With RPBE//r²SCAN+rVV10, we obtain for the reaction HfH* + F* + H2(g) → HfH2* + HF(g) at a top Hf atom (originally bonded to 6 F) on HfF4(-111) (1.78 nm² cell) (remark: not checked against measurements) a reaction energy of the ligand's uptake of 2.03 eV.
With HSE06, we obtain for a F_i-Li_Ga pair in wurtzite GaN (net spin 0 μB at charge -1 and 1 μB at charge -2) an ε(−/2−) − E_v of 2.16 eV and an E_c − ε(−/2−) of 1.05 eV.